PBEsol gives the band of the Si-O stretch of OH bonded to Si (mixed with the motion of the slab's own bonds; the higher in wavenumber of 2 such; one mode per cell) at the reacting site after the step Mg-O-H* + HfCl4 → Mg-O-HfCl3* + HCl (earlier: MgCp2 binds at O-H and loses Cp as CpH, then H2O replaces the grafted group's Cp with OH, releasing CpH) on hydroxylated α-cristobalite SiO<sub>2</sub>(101) (single silanols, 4.9 OH/nm²) (cell area 1.6 nm²) (remark: the product may have lower forms) an average bond length for the stretching mode of 1.623 angstrom.